Simulation summary

1. Ni₃S₄ (nickel sulfide) [I4₁/amd], substitutional Mg impurity at the Ni site (4-fold site), 1 in 12: SevenNet-0 (machine-learned potential) energy of substitution -0.5 eV